| compound | symmetry | functional | remark | top optical phonon [cm⁻¹] |
|---|---|---|---|---|
| Mo2RuCo | P4/mmm | GGA-PBEsol | without LO-TO splitting | 254 |